crystal, system, method, remark, result
amorphous In-Zn-O with In:Zn = 1:3, nearest metal to an H on metal at an O vacancy holding two H (charge +2), HSE06 ΔSCF on r2SCAN geometries, not checked against measurements; a learned potential made the glass, 1σ of the Zn 2p CLS (N = 4 sites with Zn as that atom) 0.30 eV
amorphous In-Ga-Zn oxide (In:Ga:Zn = 3:1:2), nearest metal to an H on metal at an O vacancy holding one H (charge -1; with two electrons trapped on metals), LAK ΔSCF on r2SCAN geometries, not checked against measurements; a learned potential made the glass; some sites may ionize in a larger cell; most sites are probably less stable than at charge +1, 1σ of the Zn 2p CLS (N = 4 sites with Zn as that atom) 0.16 eV
amorphous In-Zn-O with In:Zn = 1:1, metal with a share of the trapped electrons at interstitial H (charge -1; with two electrons trapped on metals), LAK ΔSCF on r2SCAN geometries, not checked against measurements; a learned potential made the glass; some sites may ionize in a larger cell; most sites include a lasting rearrangement of the glass; most sites are probably less stable than at charge +1, 1σ of the Zn 2p CLS (N = 6 sites with Zn as that atom) 0.24 eV
InGaZnO4 with an amorphous structure, metal atom (of those within 4 Å) whose 1s level changes most at interstitial H (charge +1), HSE06 ΔSCF on r2SCAN geometries, not checked against measurements; a learned potential made the glass; some sites aren't minima in HSE06; some sites include a lasting rearrangement of the glass, 1σ of the Zn 2p CLS (N = 25 sites with Zn as that atom) 0.32 eV
amorphous Ga-Zn oxide (Ga:Zn = 1:2), metal atom (of those within 4 Å) whose 1s level changes most at an O vacancy (charge +2), r2SCAN ΔSCF, not checked against measurements; a learned potential made the glass; some sites include a lasting rearrangement of the glass, 1σ of the Zn 2p CLS (N = 6 sites with Zn as that atom) 0.30 eV
amorphous InGaZnO_x (In/Ga/Zn molar ratio 1/1/2), nearest metal to an H on metal at an O vacancy holding two H (charge +2), HSE06 ΔSCF on r2SCAN geometries, not checked against measurements; a learned potential made the glass; some sites include a lasting rearrangement of the glass, 1σ of the Zn 2p CLS (N = 4 sites with Zn as that atom) 0.27 eV